First-principles data

Compound; Symmetry; Case; Theory; Remark; Result
Ruddlesden-Popper Sr5Ti4O13 with 1 Zr for Ti in 2 formula units; -; stress-free, space group C2, the ideal Ruddlesden-Popper cell's axes a ≤ b; LDA; "not checked against measurements; functionals disagree on whether it's polar; includes local shifts around the defects"; "mean Ti polar displacement ⟨ua⟩ 0.000 Å; average b-axis polar displacement of titanium atoms 0.000 Å; average polar displacement of Ti along c 0.001 Å; ionic dipole moment per unit volume from formal charges 0.6 μC cm⁻²"
amorphous Ga-Zn oxide (Ga:Zn = 1:2); -; "O atom (bonded to 1 Ga and 3 Zn; 2.88 Å from the defect) at an O vacancy holding one H (charge -1; as H on metal; the missing O was bonded to 1 Ga and 3 Zn; nearest metals Ga at 1.8 Å, Zn at 2.1 Å, Zn at 2.2 Å, Zn at 2.8 Å and Zn at 3.2 Å)"; r2SCAN; "such values missed their lab check; a learned potential made the glass; metals trap two of the electrons, and in HSE06 such forms are almost never as stable as charge +1"; "¹⁷O quadrupolar coupling constant C_Q -2.44 MHz; EFG tensor asymmetry 0.82"
amorphous InGaZnO4 cooled from the melt at 3 K/ps; -; "O atom (neighbours Ga at 1.84 Å (which has 3 O), Ga at 1.85 Å (5 O), In at 2.24 Å (6 O); 3.25 Å from the defect) at an O vacancy holding one H (charge -1; as H on metal; the missing O was bonded to 2 Ga and 2 Zn; nearest metals Ga at 1.6 Å, Zn at 1.7 Å, Zn at 2.0 Å, Ga at 2.5 Å and Zn at 3.4 Å)"; HSE06 ΔSCF on r2SCAN geometries; "not checked against measurements; a learned potential made the glass; it may ionize in a larger cell; metals trap two of the electrons, and in HSE06 such forms are almost never as stable as charge +1; without the cell's charged background, about 0.2 eV higher per unit of positive charge"; O 1s core-level binding energy shift relative to the O average in the defect-free film -0.83 eV
perovskite superlattice with BaTiO3 and BaZrO3 layered parallel to the (110) plane; -; alternating 2 and 2 cation planes, zero stress; LDA; not checked against measurements; energy of formation from the perovskites, 0.5 BaTiO3 + 0.5 BaZrO3 32.7 meV per formula unit
RhCl* → Rh* + Cl* on Rh(100); -; -; harmonic transition-state theory on r2SCAN+rVV10//rev-vdW-DF2; the same calculation in rev-vdW-DF2 missed its lab check on barriers; "lg(k_fwd/s⁻¹) at 200 °C 11.5; lg(k_fwd/s⁻¹) at 300 °C 11.7; lg(k_fwd/s⁻¹) at 400 °C 11.7; common logarithm of the rate constant of the back reaction in s⁻¹ per site, at 300 °C and unit coverages 8.7"
step in which adsorbed Pt(CH2CHCH2)2 and adsorbed O react to give adsorbed Pt(CH2CHCH2) and adsorbed CH2CH(CH2)O on Pt(111); -; -; rev-vdW-DF2; "this method missed its lab check; a much lower path may exist; only an estimate, as no saddle converged"; activation barrier from reactants adsorbed at infinite separation 2.33 eV
OsAl; Pm-3m; free-standing (111) nanofilm (thickness 0.43 nm), 5 atomic layers, Al-terminated on both sides, T = 300 K, transport along [1-21]; PBEsol + non-self-consistent spin-orbit coupling on rescaled r2SCAN geometries; "not checked against measurements; functionals differ widely on its moments"; "G_ball/W (ΔEF = -0.2 eV) 5.88 G₀/nm; G_ball/W (ΔEF = -0.1 eV) 5.71 G₀/nm; G_ball/W (ΔEF = +0.1 eV) 5.23 G₀/nm; G_ball/W (ΔEF = +0.2 eV) 4.42 G₀/nm"
β-Si3N4(0001) slab capped with 6.0 NH2/nm² and 6.0 NH/nm²; -; "etch step (*N)2(*NH)SiF + HF(g) → (*N)2SiF2···*NH2 (HF adding across the Si-N back bond (to *NH); biaxially strained by -4%), 1.38 nm² surface cell"; transition-state theory on HSE06-D3(BJ)//r2SCAN+rVV10 with a ωB97M-V cluster correction; "r2SCAN+rVV10 missed its lab check on barriers; a lower path may exist"; "log10 k (k in s⁻¹, reaction from the adsorbed state, 25 °C) -19.7; log10 k (k in s⁻¹, reaction from the adsorbed state, 250 °C) -5.9; log10 k (k in s⁻¹, reaction from the adsorbed state, 600 °C) 1.4"
amorphous In-Ga-Zn oxide (In:Ga:Zn = 1:4:1); -; "O atom (bonded to 3 Ga; 3.87 Å from the defect) at interstitial H (charge -1; as a hydroxyl; nearest metals Ga at 2.3 Å, Ga at 2.5 Å, Ga at 2.5 Å, Ga at 2.6 Å and Ga at 2.7 Å)"; r2SCAN; "such values missed their lab check; a learned potential made the glass; it may ionize in a larger cell; metals trap two of the electrons, and in HSE06 such forms are almost never as stable as charge +1"; "¹⁷O quadrupolar coupling constant C_Q 5.28 MHz; EFG tensor asymmetry 0.24"
Ge(111), with one H on each top Ge atom; -; etch step (*Ge)SiBr3 + HCl(g) → *GeH + SiBr3Cl(g) (HCl breaking the last Si-Ge back bond), 1.25 nm² cell; r2SCAN+rVV10; -; "change in the slab's outward dipole per simulation cell on going from the unreacted surface to the saddle point -0.23 e Å; Hirshfeld (stockholder) charge of the reacting germanium atom in the activated complex 0.07 e; Hirshfeld (stockholder) charge of the reacting silicon atom in the activated complex 0.25 e; Hirshfeld (stockholder) charge of the reacting chlorine atom in the activated complex -0.19 e; Hirshfeld (stockholder) charge of the reacting hydrogen atom in the activated complex -0.03 e; post-reaction outward dipole of the simulation cell minus that of the pre-reaction surface (any gas-phase product excluded) 0.18 e Å"
hydroxyl-covered wurtzite-type ZnO(0001) bearing 5.6 bridge-bonded OH groups per square nanometer; -; "Sn atom (in C3H10NOSn; bonded to O, C and N, and to 2 O of the surface) of the adsorbed product of the step O-SnMe(NMe2)2* + H2O → O-SnMe(NMe2)(OH)* + HNMe2 (earlier: SnMe(NMe2)3 binds at O-H and loses NMe2 as HNMe2), at a coverage of 0.92/nm²"; r2SCAN ΔSCF on r2SCAN+rVV10 geometries; "not checked against measurements; the slab has an unscreened polarization field; the product may have lower forms"; "core-level Sn 3d5/2 binding-energy shift (relative to Sn bonded to 3 N and C in gaseous SnMe(NMe2)3) -2.00 eV; initial-state part of the Sn 3d5/2 shift (relative to Sn bonded to 3 N and C in gaseous SnMe(NMe2)3) -1.08 eV; final-state (screening) part of the Sn 3d5/2 shift (relative to Sn bonded to 3 N and C in gaseous SnMe(NMe2)3) -0.92 eV"
amorphous InGaO_x (In/Ga = 2/1); -; "In atom (neighbours O at 2.09, 2.12, 2.13, 2.18 and 2.21 Å; nearest metal Ga at 3.02 Å), quenched sample no. 7, free of defects"; r2SCAN; "not checked against measurements; a learned potential made the glass"; ΔEB(In 1s, initial state) with respect to the pristine-film In average 0.16 eV
SiH3Cl* → SiH2Cl* + H* on Co/Si-terminated CoSi(100) with 1.9 (Cp) per nm² already adsorbed; -; surface cell area 1.56 nm²; rev-vdW-DF2; "this method missed its lab check on clean surfaces' barriers; the clean surface's value is doubtful; the clean surface's cell may differ in width"; TS energy shift, covered minus clean surface, gas-referenced 0.01 eV
SiHCl2–H bond-breaking step SiH2Cl2* → SiHCl2* + H* on Si-terminated NbSi2(10-12) with 7.8 CH3 nm⁻² preadsorbed; -; surface cell area 1.53 nm²; r2SCAN+rVV10//rev-vdW-DF2; "the same calculation in rev-vdW-DF2 missed its lab check on clean surfaces' barriers; the surface itself rearranges; the layer rearranges into a higher form than its reference, and a lower one may exist; may include a further rebuilding of the surface; the barrier may be far too high, as the top wasn't joined to the reactant; no saddle, as the path falls straight to the products"; E_max(proposed path) − E(separately adsorbed products) 1.09 eV
layered hexagonal GaN co-doped with 4.17 cat% Mg and 4.17 cat% Ge, held flat; -; unstressed, disorder represented by a single Ga44Mg2Ge2N48 quasirandom cell; PBEsol; not checked against measurements; "a 3.316 Å; lattice constant c 4.693 Å"
HfZrO4; Pc; Pt on Hf's site, polar orthorhombic phase, Hf and Zr in alternate (001) planes, charge -3, spin 1/2, about C1 symmetry, nucleus: O with 2 Zr at 2.05 to 2.19 Å and 1 Hf at 2.15 Å, 2.64 Å from the atom with the most spin; DD-PBE0 on HSE06 geometries; this charge is never the stable one; "isotropic ¹⁷O hyperfine constant A_iso -37.2 MHz; anisotropic ¹⁷O hyperfine coupling constant b (A∥ = a + 2b) -14.5 MHz; atomic spin population (Voronoi partitioning) 0.098 electrons"